DFT results

With DFT (r2SCAN), we obtain for orthorhombic B5C2 (space group Aea2) a formation energy from the elements of -0.1 eV per atom.
With r2SCAN+rVV10, we obtain for tetragonal Al2As2Sn (space group I4_1md) a calculated density of 4.23 g/cm³, an energy relative to competing phases of 193 meV atom⁻¹, an atomisation energy per atom of 3.71 eV per atom and an electronic density of states at the Fermi level N(E_F) of 0.02 per eV per atom.